Calculated properties

When orthorhombic K3RuO3 in Cmcm is calculated with r2SCAN shifted to the HSE06 gap, the theoretical absorption onset relative to the band gap is 0.06 eV, the direct-transition absorption onset at α = 10 × 10⁴ cm⁻¹ is 2.58 eV, the α_dir(589 nm) is 0.00 per μm and the ideal solar cell efficiency for a 0.5 μm thick absorber with direct absorption only is 7.2 %.

When rhombohedral TlBiMn2O6 in R3 is calculated with r2SCAN+U shifted to the HSE06 gap, the theoretical absorption onset relative to the band gap is 0.31 eV, the direct-transition absorption onset at α = 10 × 10⁴ cm⁻¹ is 1.19 eV, the α_dir(589 nm) is 36 per μm and the ideal solar cell efficiency for a 0.5 μm thick absorber with direct absorption only is 19.9 %.